First-principles data

At the r2SCAN+SOC level, the (010) monoclinic ordered In0.2Ga0.4Al0.4P surface (Cm, #8) (7.8 Å film) (remark: doubtful: it includes the strain energy of another functional's geometry) shows a surface energy γ of 0.89 J/m^2.
According to AM05, monoclinic Cu1 Rh5 (C2/m, #12) has an average DOS within approximately ±0.2 eV of the Fermi level of 1.612 states/eV per atom.
At the DFT-HSE06 level, Cr replacing In in hexagonal InGaO3 (P63/mmc, #194) (1 in 6) (remark: doubtful) shows a calculated largest E_g near the Fermi energy of 2.994 eV. As measured, undoped InGaO3 (β-Ga2O3 type, C2/m) has a band gap of 3.3 eV (approximate).
According to LDA+SOC, trigonal Cs2 H6 Mn1 Na1 (P-3m1, #164) has a magnetization M of 0.20 μB/atom.
According to r2SCAN+rVV10, Nb substituting for Hg in cinnabar (HgS) (P3221) (1 in 12) (remark: doubtful) has a substitution energy of 0.18 eV.
At the SOGGA level, rhombohedral Mo1 Pd4 (R-3m, #166) shows an average DOS within approximately ±0.4 eV of the Fermi level of 1.189 states/eV per atom.
According to DFT-PBEsol, Al replacing Fe in tetragonal Fe2 Ni1 W1 (P4/mmm, #123) (1 in 16) has a substitution energy of -0.20 eV.
At the DFT-PBEsol level, a neutral Ir-site vacancy (next to 8 Hf, 4 Ir and 2 Rh) in triclinic Hf6 Ir5 Rh1 (P-1, #2) (24-atom cell) shows an average DOS within approximately ±0.4 eV of the Fermi level of 0.531 states/eV per atom.
At the DFT-r2SCAN level, Ba2AuCu (Pmc21) shows an average DOS within approximately ±0.4 eV of the Fermi level of 0.657 states/eV per atom.
According to DFT-PBEsol, the (11-20) rhombohedral Cd1 Pb4 S1 Te4 surface (R-3m, #166) (6.6 Å film) has an ionization potential of 4.59 eV.
According to MACE-MPA-0 (machine-learned potential), tetragonal ordered CdS0.2Te0.8 (I4/m, #87) has a formation energy of -0.33 eV atom⁻¹.
According to DFT-r2SCAN, orthorhombic Cs1 H3 Na2 (Immm, #71) has a hole eff. mass (directional harmonic avg.) of 1.104 mₑ.
According to DFT-PBEsol, orthorhombic ordered In0.25Ga0.75As0.125P0.375Sb0.5 (Fmm2, #42) has a V/N of 25.9 Å³ per atom.
At the MACE-MPA-0 (machine-learned potential) level, the (100) orthorhombic Mo1 Pt5 surface (Cmmm, #65) (7.8 Å film) shows a surface energy γ of 2.07 J/m^2.
At the r2SCAN+D4 level, the (001) cubic Ag1 Al1 surface (Fd-3m, #227) (8.0 Å film) shows an average DOS within approximately ±0.2 eV of the Fermi level of 0.422 states/eV per atom.
At the vdW-DF level, a sheet of Mg2MnCl6 shows an ionization potential of 6.55 eV.
At the MS0 level, the (11-20) surface of K2Na2HgAs2 (R-3m) (8.0 Å film) (remark: doubtful: it includes the strain energy of another functional's geometry) shows a surface energy γ of 0.28 J/m^2.
At the OFR2 level, a neutral Mn-on-Si antisite in WMn2Si (P4/mmm) (32-atom cell, from the pure elements) (remark: doubtful: it includes the strain energy of another functional's geometry) shows a ΔE_f of 0.65 eV.
According to r2SCAN+SOC, Sc2As (P4/nmm) (remark: doubtful: it includes the strain energy of another functional's geometry) has a formation energy of -1.13 eV atom⁻¹.
According to DFT-HSE06, the (110) surface of Y4HfN5 (I4/m) (21.3 Å film) (remark: doubtful: it includes the strain energy of another functional's geometry) has a surface energy γ of 1.81 J/m^2.
According to DFT-PBEsol, monoclinic ordered Co2Si0.75Ge0.25 (Pm, #6) has a mean separation ⟨d⟩ between silicon and its 10 closest neighbors of 2.386 Å and a mean separation ⟨d⟩ between germanium and its 10 closest neighbors of 2.410 Å.
At the DFT (LDA) level, the (10-11) rhombohedral As1 Li1 Sn1 surface (R-3m, #166) (7.2 Å film) shows an E_vac − E_CBM of 3.42 eV.
At the vdW-DF-cx level, rhombohedral In2 S5 Zn2 (R3m, #160) shows a formation energy of -0.69 eV atom⁻¹.
According to r2SCAN+D3(BJ), rhombohedral Te8 Ti3 V1 (R-3m, #166) has an average DOS within approximately ±0.4 eV of the Fermi level of 0.479 states/eV per atom, a spin polarisation in the vicinity of the Fermi level of 35.87 % and a maximum local spin moment of 1.784 μB.